Computed values

transition-state theory on rev-vdW-DF2 predicts that a single Na adatom on bare RuAl(110) (remark: the same calculation in r2SCAN+rVV10 missed its lab check on barriers; the prefactor is assumed, and may be tenfold off; only a scale, as the barrier is under 3 kT) has a k_hop per path along the easiest direction (T = 100 °C) of 1.4e+11 s⁻¹, a k_hop per path along the easiest direction (T = 250 °C) of 2.9e+11 s⁻¹ and a k_hop per path along the easiest direction (T = 400 °C) of 4.4e+11 s⁻¹.
transition-state theory on PBEsol gives single-atom In on H-saturated diamond(111) (one H per top-layer C) (remark: the same calculation in r2SCAN+rVV10 missed its lab check on barriers; a barrier under about 0.01 eV isn't resolved; the prefactor is assumed, and may be tenfold off; only a scale, as the barrier is under 3 kT) a k_hop per path along the easiest direction (T = 25 °C) of 4.9e+12 s⁻¹, a k_hop per path along the easiest direction (T = 100 °C) of 6.5e+12 s⁻¹, a k_hop per path along the easiest direction (T = 250 °C) of 9.5e+12 s⁻¹ and a k_hop per path along the easiest direction (T = 400 °C) of 1.3e+13 s⁻¹.